Calculations on the complex formed by an Al atom occupying a Hf lattice site and an Y atom occupying a Hf lattice site in monoclinic hafnia [P2_1/c, #14] (charge -1, spin 1/2, about C1 symmetry, nucleus: O with 3 Hf at 2.04 to 2.13 Å, 4.9 Å from the atom with the most spin) with PBEsol on HSE06 geometries (remark: this charge is never the stable one) yield an isotropic ¹⁷O hyperfine coupling a of -2.31 MHz, an axial ¹⁷O hyperfine coupling b (A∥ = a + 2b) of -3.63 MHz and a net spin on the atom (in its Voronoi cell) of 0.022 electrons.
With PBEsol on HSE06 geometries, we obtain for the complex formed by a Si atom occupying an Al lattice site and an O interstitial in α-aluminum oxide (charge 0, spin 1/2, about C1 symmetry, nucleus: O with 4 Al at 1.86 to 1.98 Å, 4.04 Å from the atom with the most spin) (remark: this charge is never the stable one) an isotropic ¹⁷O hyperfine coupling a of -20.2 MHz, an axial ¹⁷O hyperfine coupling b (A∥ = a + 2b) of -6.35 MHz, a quadrupole coupling eQVzz/h of ¹⁷O of 1.91 MHz and a net spin on the atom (in its Voronoi cell) of 0.037 electrons.